Calculated properties

compound	space group	case	functional	remark	result
Al₂SeSBrCl	Pm	1/1 superlattice	vdW-DF	-	hole effective mass (harmonic mean over directions) 1.187 m_0
2H-AlN	-	-	r2SCAN	doubtful: two programs disagree under PBEsol	hole effective mass (harmonic mean over directions) 0.705 m_0
SnPbMg₂Se₂Te₂	P3m1	1/1 superlattice	SG4	-	hole effective mass (harmonic mean over directions) 0.565 m_0
InBiV₂O₈	I4̄	1/1 superlattice	MS0	-	hole effective mass (harmonic mean over directions) 3.351 m_0; median optical excitation energy 5.960 eV
Na2Sr2ZnHgBi2	P-4m2	2 + 2 superlattice	HSE06	-	hole effective mass (harmonic mean over directions) 0.236 m_0
Sr₂Sb₂O₄BrCl	Pm	1/1 superlattice	PBEsol	-	hole effective mass (harmonic mean over directions) 1.144 m_0
Ag₂AlGaS₄	P222₁	2/2 superlattice	SCAN	-	hole effective mass (harmonic mean over directions) 0.739 m_0
Cs₂BiSbS₄	P3m1	3/3 superlattice	HSE06	-	hole effective mass (harmonic mean over directions) 1.674 m_0
NaCuBrI	P3m1	-	HSE06	doubtful	hole effective mass (harmonic mean over directions) 0.676 m_0
GaBiSe	C2/m	-	r²SCAN+D3(BJ)	-	hole effective mass (harmonic mean over directions) 0.193 m_0
cubic BaZrO₃	-	-	r2SCAN	doubtful	hole effective mass (harmonic mean over directions) 1.269 m_0
CsAlAsH	P3m1	-	HLE16	-	hole effective mass (harmonic mean over directions) 1.674 m_0